| compound | space group | case | method | remark | result |
|---|---|---|---|---|---|
| Ni3Al | Pm-3m | V_Al–F complex, F coordination: 1 Al + 2 Ni, one Ni shifted from Ni site to Al site, includes vacancy creation, F source: HF (H2 evolved), reference for removed Al: pure element | PBEsol on rescaled r2SCAN geometries | not checked against measurements; run without spin, though r2SCAN would give the crystal moments | heat of solution without zero-point correction 5.12 eV; impurity solution energy after r2SCAN zero-point correction 5.04 eV |
| electron-attachment-induced dissociation of gaseous SbF into Sb⁻ and a neutral fluorine atom | - | - | PBE0-D3(BJ)//ωB97X-D3(BJ) | not checked against measurements | thermochemical threshold at 0 K 3.02 eV |